According to HISS + one-dimensional multiphonon theory with HSE06 coupling, the vacancy-La pair (V(O)–La(Al)) in corundum (aluminum oxide) (net spin 1 μB at charge +3 and 0 μB at charge +2) (remark: the repulsion is overstated; such values missed their lab check badly, and real capture can be far faster) has a direct multiphonon capture cross-section at 300 K (hole capture at charge +2) of 2.4e-22 cm².
At the DD-r2SCAN + one-dimensional multiphonon theory with HSE06 coupling level, F on O's site in ZrSiO4 (I41/amd) (net spin 1 μB at charge 0 and 0 μB at charge -1, in a metastable form at charge 0) (remark: one charge is never the lowest (negative U); near or past the s-wave limit, so it only shows fast capture; such values missed their lab check badly, and real capture can be far faster) shows a direct multiphonon capture cross-section at 300 K (electron capture at charge 0) of 1.3e-14 cm².